r²SCAN+rVV10 run on amorphous TiO2 with 4.1×10¹⁴ OH/cm², bis(ethylcyclopentadienyl)ruthenium adsorbed on a full inhibitor layer of trimethoxy(propyl)silane (bound by Si(nPr)(OMe)3 + H* → SiC5H13O2* + CH4O; 2.0 per nm²), less one molecule per cell,, 1.46 nm² of surface per supercell (remark: one patch of a glass that a learned potential made) finished: shortest distance from the molecule's H to the surface's Ti = 3.11 Å, height of the precursor's Ru above the undisturbed layer's top heavy atom = 0.4 Å, net Bader charge of the adsorbed molecule = 0.01 e
rev-vdW-DF2 run on the reaction CH2C(O)O* → CH2* + CO2* on Co(0001) finished: C-C distance in the transition state (breaking bond) = 1.97 Å, magnitude of the transition state's imaginary frequency (rigid slab) = 394 cm-1, net Bader charge on the adsorbate in the transition state = -1.22 e, zero-point correction to the forward barrier = -0.10 eV